First-principles data

rhombohedral Al<sub>2</sub>Ga<sub>2</sub>In<sub>3</sub>ScO<sub>12</sub> (R3) by PBE → E<sub>mix</sub> (ref. In<sub>2</sub>GaAlO<sub>6</sub> and Sc<sub>2</sub>GaAlO<sub>6</sub>, both R3) 1.573 meV/atom
monoclinic NiCoBr<sub>4</sub> (C2/m), freestanding sheet, 2 layers by PBE+U → calculated bandgap energy 1.89 eV